## near-interfacial V_O in an amorphous HfO2/InGa3Zn2O8 bilayer, both layers amorphous, 4.0 Å into the amorphous InGa3Zn2O8 from interface 2, at a site bonded to 1 Ga + 3 In
DFT-HSE06 results
remark: one site in one model; the glass itself may hold the carrier; includes a wider rearrangement of the stack; not converged with the cell's size; a lower structure may be missing; this method missed its lab check
trap energy ET − EV for the +2/0 transition, with respect to the a-InGa3Zn2O8 valence band: 2.83 eV
Ec − E(+2/0), amorphous InGa3Zn2O8: 0.03 eV
trap energy ET − EV for the +2/0 transition, with respect to the a-HfO2 valence band: 2.64 eV
Ec − E(+2/0), amorphous HfO2: 2.91 eV

## oxygen vacancy with incorporated hydrogen near the interface between amorphous Al2O3 and the amorphous InGa3Zn2O8 beneath it, 4.9 Å into the amorphous InGa3Zn2O8 from interface 1
DFT-HSE06 results
remark: one site in one model; the glass itself may hold the carrier; the passivant doesn't stay bonded at the defect; includes a wider rearrangement of the stack; its depth differs with its charge; this method missed its lab check
trap energy ET − EV for the +3/+1 transition, with respect to the a-InGa3Zn2O8 valence band: 2.78 eV